First-principles data

- SrRu2GeAs (I4mm), Cu substituting for Ru, 1 in 10: MACE-MPA-0 (machine-learned potential) ΔE_sub 0.76 eV
- Sc6Si2C (111) (Fm-3m), film thickness 5.0 Å: HSE06 electronic density of states near the Fermi level (within about 0.2 eV) 0.969 states/eV per atom
- HgZn2S3 (110) (P21), film thickness 7.6 Å: HISS electron affinity χ 3.72 eV
- ScAl2 (Cmmm), V(Al) (q = 0), 72-atom host supercell: r2SCAN electronic density of states near the Fermi level (within about 0.4 eV) 0.395 states/eV per atom